{"compound": "Te7Se2", "space_group": "#13", "system": "temperature: 300, bands: hse06, carriers: holes, doping: 19", "method": "strained cells' levels (r²SCAN, without spin-orbit coupling)", "holes' deformation potential [eV]": 1.2}